Within r2SCAN meta-GGA, CdHg2Zn2S5 (R3m) (on the lattice of CdHg2Zn2Se5) is found to have a mean nearest-neighbour (NN) spacing of 2.531 Å and an average of the 4 shortest interatomic distances from the S site of 2.589 Å.

Within DFT (PBEsol), Pt3SrB (P4mm, no. 99) is found to have an electronic density of states near the Fermi level (within about 0.2 eV) of 0.355 states/eV per atom, a VRH shear modulus G of 50.54 GPa, an E_Hill of 137.7 GPa, an elastic constant C11 of 225.7 GPa, an elastic constant C12 of 141.2 GPa and an elastic constant C13 of 132.4 GPa.